reaction HCOOH* → HCO* + OH* on Rh(211) precovered with 1.7 (MeCp) per nm², 1.78 nm² cell by r2SCAN+rVV10//rev-vdW-DF2 (remark: the same calculation in rev-vdW-DF2 missed its lab check on clean surfaces' barriers; the layer has a lower arrangement that the search missed; the slab's lower magnetic state isn't used; the clean surface's cell may differ in width) → energy of the transition state less that on the clean surface, both relative to the gas -0.07 eV
CH<sub>3</sub>CH(CH<sub>3</sub>)OH* dissociation to CH<sub>3</sub>C(CH<sub>3</sub>)OH* and H* on the PhEt-covered Ru(0001) surface (1.3 PhEt/nm²), 1.59 nm² cell, PhEt: ethylbenzene by rev-vdW-DF2 (remark: this method missed its lab check on clean surfaces' barriers; the clean surface's cell may differ in width) → energy of the transition state less that on the clean surface, both relative to the gas 0.08 eV
HCOOH* dissociation into HCO* and OH* on Mo(110) with 2.9 preadsorbed (CH<sub>3</sub>)<sub>3</sub>CN per nm², 1.75 nm² cell by r2SCAN+rVV10//rev-vdW-DF2 (remark: the same calculation in rev-vdW-DF2 missed its lab check on clean surfaces' barriers; the clean surface's cell may differ in width) → energy of the transition state less that on the clean surface, both relative to the gas 0.46 eV
the reaction SiH3N(CH3)2* → N(CH3)2* + SiH3* on Si-terminated PtSi(011) (axes b < a < c) precovered with 3.8 CH2CHCH2 per nm², 1.58 nm² cell by optB88-vdW//rev-vdW-DF2 (remark: the same calculation in rev-vdW-DF2 missed its lab check on clean surfaces' barriers; it binds differently on the clean surface) → energy of the transition state less that on the clean surface, both relative to the gas 0.63 eV
reaction Si<sub>2</sub>Cl<sub>6</sub>* → 2 SiCl<sub>3</sub>* on Si-terminated C54-TiSi<sub>2</sub>(111) precovered with 3.7 N(CH<sub>3</sub>)<sub>2</sub> per nm², 1.36 nm² cell by rev-vdW-DF2 (remark: this method missed its lab check on clean surfaces' barriers; only an estimate, as no saddle converged; the clean surface's value is doubtful; it binds differently on the clean surface) → energy of the transition state less that on the clean surface, both relative to the gas 1.12 eV
WOF<sub>4</sub>(ads) → WOF<sub>3</sub>(ads) + F(ads) on tetragonal WSi<sub>2</sub>(112) (Si termination, Si precoverage 14.5 nm⁻²), 1.24 nm² cell by r2SCAN+rVV10//rev-vdW-DF2 (remark: the same calculation in rev-vdW-DF2 missed its lab check on clean surfaces' barriers; the search may have missed a lower arrangement of the layer; the clean surface's value is doubtful; it binds differently on the clean surface) → energy of the transition state less that on the clean surface, both relative to the gas 0.40 eV
reaction Ir(C2H4)2(acac)* → Ir(C2H4)(acac)* + C2H4* on Ir(111) precovered with 23.0 B per nm², 1.61 nm² cell, acac: acetylacetonate by rev-vdW-DF2 (remark: this method missed its lab check on clean surfaces' barriers; the layer has a lower arrangement that the search missed; the search may have missed a lower arrangement of the layer; DFT didn't follow the whole path; the clean surface's value is doubtful; it binds differently on the clean surface) → energy of the transition state less that on the clean surface, both relative to the gas 0.20 eV
the reaction CH2C(CH2)N* → CH2CN* + CH2* on Si-terminated NiSi2(111) precovered with 15.6 Si per nm², 1.15 nm² cell by optB88-vdW//rev-vdW-DF2 (remark: the same calculation in rev-vdW-DF2 missed its lab check on clean surfaces' barriers; the surface itself rearranges; the barrier may be too low, as DFT didn't follow the whole path) → energy of the transition state less that on the clean surface, both relative to the gas 0.04 eV
reaction SiCl<sub>3</sub>* → SiCl<sub>2</sub>* + Cl* on Ni-terminated δ-Ni<sub>2</sub>Si(100) (axes b < a < c) precovered with 13.4 Si per nm², 1.05 nm² cell by r2SCAN+rVV10//rev-vdW-DF2 (remark: the same calculation in rev-vdW-DF2 missed its lab check on clean surfaces' barriers; the barrier may be too high, as the path starts above the reactants' lowest state; the saddle has no imaginary mode on a rigid slab; the surface itself rearranges) → energy of the transition state less that on the clean surface, both relative to the gas 0.99 eV
I loss from SiH<sub>2</sub>I<sub>2</sub>* to give SiH<sub>2</sub>I* and I* on the Si-terminated (110) facet of Mo<sub>3</sub>Si already carrying 7.4 Br adatoms per nm², 1.35 nm² cell by r2SCAN+rVV10//rev-vdW-DF2 (remark: the same calculation in rev-vdW-DF2 missed its lab check on clean surfaces' barriers; the layer rearranges into a higher form than its reference, and a lower one may exist; it binds differently on the clean surface) → energy of the transition state less that on the clean surface, both relative to the gas 3.21 eV
Mo(CO)₆* splitting into Mo(CO)₅* and CO* on the (112) facet of tetragonal MoSi₂, Si-terminated, with 19.4 Mo per nm² preadsorbed, supercell area of 1.65 nm² by r2SCAN+rVV10//rev-vdW-DF2 (remark: the same calculation in rev-vdW-DF2 missed its lab check on clean surfaces' barriers; only an estimate, as no saddle converged; the clean surface's value is doubtful; the top lies below the separated reactants or products) → energy of the transition state less that on the clean surface, both relative to the gas -6.16 eV
the reaction AlH(CH3)2* → AlH(CH3)* + CH3* on Al/Sc-terminated Al3Sc(111) precovered with 2.5 (MeCp) per nm², 2.03 nm² cell by optB88-vdW//rev-vdW-DF2 (remark: the same calculation in rev-vdW-DF2 missed its lab check on clean surfaces' barriers; the surface itself rearranges; may include a further rebuilding of the surface; the clean surface's cell may differ in width) → energy of the transition state less that on the clean surface, both relative to the gas 0.45 eV
reaction Ni(CH2CHCH2)(Cp)* → Ni(CH2CHCH)(Cp)* + H* on Ni/Si-terminated NiSi(111) precovered with 1.9 (Cp) per nm², 1.54 nm² cell by r2SCAN+rVV10//rev-vdW-DF2 (remark: the same calculation in rev-vdW-DF2 missed its lab check on clean surfaces' barriers; the clean surface was searched harder than the layer; the clean surface's cell may differ in width) → energy of the transition state less that on the clean surface, both relative to the gas -0.45 eV
dissociation of adsorbed Al(C<sub>2</sub>H<sub>5</sub>)<sub>3</sub> into adsorbed Al(C<sub>2</sub>H<sub>5</sub>)<sub>2</sub> and C<sub>2</sub>H<sub>5</sub> on the Al/Ni-terminated NiAl(110) surface bearing 2.4 acetylacetonate (acac) per nm², 1.64 nm² cell, acac: acetylacetonate by r2SCAN+rVV10//rev-vdW-DF2 (remark: the same calculation in rev-vdW-DF2 missed its lab check on clean surfaces' barriers; it binds differently on the clean surface; the clean surface's cell may differ in width) → energy of the transition state less that on the clean surface, both relative to the gas 1.23 eV
the reaction H2O* → OH* + H* on Ru/Si-terminated CsCl-type RuSi(110) precovered with 13.4 O per nm², 0.97 nm² cell by r2SCAN+rVV10//rev-vdW-DF2 (remark: the same calculation in rev-vdW-DF2 missed its lab check on clean surfaces' barriers; the layer has a lower arrangement that the search missed; the surface itself rearranges; the layer rearranges into a higher form than its reference, and a lower one may exist; may include a further rebuilding of the surface) → energy of the transition state less that on the clean surface, both relative to the gas -0.44 eV
reaction AlH3(N(CH3)3)* → AlH2(N(CH3)3)* + H* on Al-terminated Al3Ta(110) precovered with 7.2 Cl per nm², 1.4 nm² cell by rev-vdW-DF2 (remark: this method missed its lab check on clean surfaces' barriers; the layer has a lower arrangement that the search missed; the surface itself rearranges; may include a further rebuilding of the surface; the clean surface's value is doubtful) → energy of the transition state less that on the clean surface, both relative to the gas -0.03 eV